formula	symmetry	method	G [GPa]	modulus of elasticity in tension [GPa]	measured
Rb2Au5In3	C2/m	DFT (r2SCAN)	13	34.9	-
GaSb	-	r²SCAN+rVV10	34.9	86.7	shear modulus = 35.4 GPa (zincblende, isotropic polycrystal average), Young's modulus = 76 GPa (cubic, 298 K)
TaCoSi	Pnma	DFT (r2SCAN)	150	377	-
Ti2Mn3Li5O10	P-1, #2	r²SCAN+U	71	178	-
RbTe4	P21/c, #14	r²SCAN+rVV10	8	20	-
Li2MgZnN2	R3m	DFT (r2SCAN)	91	217	-
Sn2In2CuAgS8	Imm2, #44	DFT (r2SCAN)	28	75	-
YTe2	P4/nmm, #129	r²SCAN+rVV10	27.8	73	-